Calculated properties

Formula, Symmetry, Case, Functional, Remark, Result
tetragonal HfO6Sr2Ti, I4/m, under biaxial strain of +3% in the (110) plane, PBEsol+U, -, elastic strain energy 25.94 meV/atom; average in-plane stress (tensile positive) 10.22 GPa
orthorhombic Cd4SSe2Te, Pmm2, uniaxial strain ε = -1.5% along [100], Stillinger-Weber (force field), -, "elastic strain energy 1.456 meV/atom; uniaxial stress (+ tensile, − compressive) -1.094 GPa"
rhombohedral BaF8Sr3, R-3m, under biaxial strain of -1% in the (0001) plane, PBEsol, -, elastic strain energy 1.524 meV/atom; average in-plane stress (tensile positive) -1.167 GPa
Sb2Se2Te, -, "nanosheet, both in-plane lattice constants changed by +3%", rev-vdW-DF2, -, elastic strain energy 13.77 meV/atom; mean in-plane stress (σxx + σyy)/2 (negative in compression) 2.311 N/m
trigonal CoO2Zn, P3m1, "(0001) plane strained biaxially by -3%, remaining dimensions unchanged", rigid-ion Morse (force field), not the ground state, elastic strain energy 22.47 meV/atom; average in-plane stress (tensile positive) -10.90 GPa
cubic Mg3O4Zn, Pm-3m, +2.4% axial strain along [111] at fixed cross-section, LDA+U, -, "elastic strain energy 5.297 meV/atom; uniaxial stress (+ tensile, − compressive) 8.453 GPa"
orthorhombic CuLa4LiO8, Cmmm, uniaxial strain ε = +0.8% along [100], LDA, -, "elastic strain energy 0.400 meV/atom; uniaxial stress (+ tensile, − compressive) 1.461 GPa"
tetragonal ClCsFRb, P4mm, uniaxial strain ε = +1.5% along [110], vdW-DF-cx, -, "elastic strain energy 0.893 meV/atom; uniaxial stress (+ tensile, − compressive) 0.539 GPa"
cubic Br6K2Sn, -, under biaxial strain of -1% in the (110) plane, RPBE, -, elastic strain energy 0.514 meV/atom; average in-plane stress (tensile positive) -0.227 GPa
monoclinic AlGa5N6, Cm, under biaxial strain of -3.6% in the (001) plane, GFN1-xTB (tight binding), -, elastic strain energy 19.13 meV/atom; average in-plane stress (tensile positive) -6.862 GPa
calcite-type AlBO3, R-3c, under biaxial strain of +3% in the (0001) plane, vdW-DF-C09, -, elastic strain energy 25.07 meV/atom; average in-plane stress (tensile positive) 15.75 GPa
trigonal CrN2W, P-3m1, uniaxial strain ε = -2% along [0001], SevenNet-l3i5 (machine-learned potential), -, "elastic strain energy 10.12 meV/atom; uniaxial stress (+ tensile, − compressive) -16.57 GPa"
NaSbSeTe, -, "nanosheet, +2.4% uniaxial strain along the shortest lattice vector", RPBE, -, elastic strain energy 2.461 meV/atom; uniaxial membrane stress (negative in compression) 1.357 N/m
hexagonal AgAsCa, P63/mmc, uniaxial strain ε = +2% along [11-20], r2SCAN, -, "elastic strain energy 2.717 meV/atom; uniaxial stress (+ tensile, − compressive) 1.967 GPa"
Hf2N2S, P63/mmc, "-4.5% biaxial strain in the (0001) plane, other dimensions held", PET-OMat-S (machine-learned potential), -, elastic strain energy 93.65 meV/atom; average in-plane stress (tensile positive) -25.77 GPa
Ca2MgH4P2O10, P-1, "+2% biaxial strain in the (001) plane, other dimensions held", MACE-MPA-0 (machine-learned potential), -, elastic strain energy 4.508 meV/atom; average in-plane stress (tensile positive) 3.298 GPa
anatase-type O2Zr, -, "(001) plane strained biaxially by +3%, remaining dimensions unchanged", PET-OMat-S (machine-learned potential), -, elastic strain energy 31.18 meV/atom; average in-plane stress (tensile positive) 10.61 GPa
orthorhombic Al2AsIn2Sb3, Pmm2, under biaxial strain of -1.6% in the (100) plane, PET-OMAD-S (machine-learned potential), -, elastic strain energy 4.718 meV/atom; average in-plane stress (tensile positive) -1.559 GPa
cubic Ag3CdNiSe4, P-43m, +1% axial strain along [001] at fixed cross-section, PET-OMat-S (machine-learned potential), -, "elastic strain energy 0.367 meV/atom; uniaxial stress (+ tensile, − compressive) 0.455 GPa"
tetragonal F4Sn, I4/mmm, under biaxial strain of -0.8% in the (001) plane, r²SCAN+D3(BJ), -, elastic strain energy 2.306 meV/atom; average in-plane stress (tensile positive) -2.725 GPa
ScTaO4, Pnc2, -0.8% uniaxial strain along [001], MACE-MPA-0 (machine-learned potential), -, "elastic strain energy 0.382 meV/atom; uniaxial stress (+ tensile, − compressive) -1.278 GPa"
monoclinic Al2GaInSe6, Cm, "(001) plane strained biaxially by +2.4%, remaining dimensions unchanged", LDA, -, elastic strain energy 7.805 meV/atom; average in-plane stress (tensile positive) 1.997 GPa
InAlAsSb, P3m1, "+1% uniaxial strain along [11-20], other dimensions held", PBEsol, -, "elastic strain energy 0.739 meV/atom; uniaxial stress (+ tensile, − compressive) 0.841 GPa"
trigonal Al2LuO6Sc, P-3m1, under +1.5% shear between [0001] and [1-100], PET-OMat-S+D3(BJ) (machine-learned potential), -, elastic strain energy 1.057 meV/atom; stress in shear 2.067 GPa
monoclinic MoNb2W, P2/m, under biaxial strain of -2.4% in the (100) plane, PET-OMat-S (machine-learned potential), -, elastic strain energy 13.58 meV/atom; average in-plane stress (tensile positive) -5.649 GPa
rhombohedral AlGaPSb, R3m, "(0001) plane strained biaxially by -2.25%, remaining dimensions unchanged", PBEsol, -, elastic strain energy 12.03 meV/atom; average in-plane stress (tensile positive) -3.692 GPa
tetragonal GeO8SiZr2, I-4, uniaxial strain ε = +2.4% along [110], MACE-MPA-0+D3(BJ) (machine-learned potential), -, "elastic strain energy 4.947 meV/atom; uniaxial stress (+ tensile, − compressive) 6.327 GPa"
MoSeTe, -, "nanosheet, ε = +3% along the shortest lattice translation, zero transverse strain", PBE, -, elastic strain energy 7.943 meV/atom; uniaxial membrane stress (negative in compression) 2.519 N/m
tetragonal MgO2Zn, P-4m2, under +5.4% shear between [100] and [001], PET-OMAD-S (machine-learned potential), -, elastic strain energy 7.005 meV/atom; stress in shear 3.514 GPa
Cd2ZnTe3, Imm2, "+1.5% uniaxial strain along [001], other dimensions held", MACE-MPA-0 (machine-learned potential), -, "elastic strain energy 1.168 meV/atom; uniaxial stress (+ tensile, − compressive) 0.724 GPa"
trigonal Au2CuInSn, P3m1, under biaxial strain of -1.5% in the (11-20) plane, CHGNet 0.3.0 (machine-learned potential), -, elastic strain energy -17.98 meV/atom; average in-plane stress (tensile positive) -0.335 GPa
hcp Zr, -, under +2.25% shear between [0001] and [1-100], EAM (force field), -, elastic strain energy 1.776 meV/atom; stress in shear 1.075 GPa